Crystal, Space group, System, Theory, Result
Si, "Fd-3m, cubic", "ordered alloy with boron at a site fraction x = 1/16 on the silicon sublattice, neutral Si15B cell of symmetry F-43m, in shear on (111) along [11-2], other stresses relaxed", DFT-r2SCAN, deformation energy (1.4% strain in shear) 0.6 meV per atom; deformation energy (3.5% strain in shear) 3.7 meV per atom; deformation energy (7% strain in shear) 14.6 meV per atom; deformation energy (10.5% strain in shear) 32.5 meV per atom; deformation energy (14% strain in shear) 56.9 meV per atom; deformation energy (17.5% strain in shear) 87.3 meV per atom
SiO2, "P3121, trigonal", "α-quartz structure, in biaxial tension in (0001), equal strains in the plane, free along its normal", DFT-r2SCAN, strain energy Es at biaxial strain ε = 6.2% 24.6 meV per atom; strain energy Es at biaxial strain ε = 6.5% 26.7 meV per atom; strain energy Es at biaxial strain ε = 7% 31.3 meV per atom; strain energy Es at biaxial strain ε = 8% 42.3 meV per atom; strain energy Es at biaxial strain ε = 10% 71.3 meV per atom; strain energy Es at biaxial strain ε = 12% 109.1 meV per atom